First-principles data

With DFT (r2SCAN), we obtain for monoclinic ordered Ba₀.₅Sr₀.₅AuAs₀.₂₅P₀.₇₅ (space group C2) a density of 7.780 g/cm³, a mean distance to the nearest neighbour of 2.731 Å, a lattice constant a of 6.263 Å, a lattice constant b of 15.29 Å, a lattice constant c of 6.265 Å and a β of the conventional cell of 90.59 °.
With r²SCAN+SOC, we obtain for the (110) surface of IrRhZnSn (space group F-43m) (6.6 Å film) (remark: doubtful: it includes the strain energy of another functional's geometry) a surface energy of 1.34 J/m2.
With DFT (PBEsol), we obtain for the orthorhombic YGe₂NbO₆(010) surface (space group Amm2) (12.4 Å film) a calculated band gap of 2.73 eV.
Calculations on a neutral Sn-on-Co antisite (Sn_Co) (10-fold site) in hexagonal HfCoSn (space group P6̄2c) (36-atom cell, from the pure elements) with MS-PBEl (remark: doubtful: it includes the strain energy of another functional's geometry) yield a defect formation energy of 1.78 eV.
Calculations on a La atom occupying a Sr lattice site (La_Sr) in monoclinic SrHOI (space group C2/m) (1 in 8) with r²SCAN+D3(BJ) yield a net spin moment of the cell of 1 μB and a largest spin moment on one atom of 0.280 μB.
With DFT (PBEsol), we obtain for a Pt atom occupying a Co lattice site (Pt_Co) in L21 MnCo₂Al (1 in 16) a density of states within about 0.4 eV of the Fermi level of 0.597 states/eV per atom, a spin polarisation near the Fermi level of 69.57 %, a net spin moment of the cell of 33.05 μB and a largest spin moment on one atom of 2.682 μB.
Calculations on tetragonal BaPdInSn₂ (space group I4mm) with HISS yield a calculated band gap of 0.00 eV.
With DFT (PBEsol), we obtain for monoclinic NaMn₃O₆ (space group C2/m) a largest spin moment on one atom of 2.326 μB.